FeTeS (Pmn21) by DFT-PBE → calculated E_gap 0.4 eV
Ti2CO2 (I-4m2), (100) face, 4.9 Å film by DFT-PBEsol → surface energy σ 1.3 J/m2
ScAl2InO6 (R3), neutral Al vacancy (site 1 of 2), 40-atom cell by MS2 → net μ_spin per cell 3 Bohr magnetons, highest spin moment of any atom 0.515 Bohr magnetons
InGa2Al2Sb5 (R3m) by DFT-PBE → volume 31 Å3/atom
delta-gallium monoselenide (P63mc), atomically thin sheet, 3 layers by HSE06@PBE → electron affinity 3.7 eV [experiment: GaSe (phase not stated): electron affinity 3.35 eV]
BiSbSeTe2 (R3m), atomically thin sheet, 1 layer by DFT (LDA) (remark: doubtful) → ionization potential (IP) 5.3 eV
Ta2SeS4 (C2/m) by PBE+D3(BJ) → N(E) within ~0.4 eV of EF 0.330 states/eV per atom, mixing energy relative to Ta2S5 and Ta2Se5 in the C2/m structure -0.267 meV/atom
HfTi2N3 (I4/mmm) by PET-OMAD-S (machine-learned potential) (remark: without LO-TO splitting) → maximum zone-center phonon frequency (no LO-TO splitting) 599 1/cm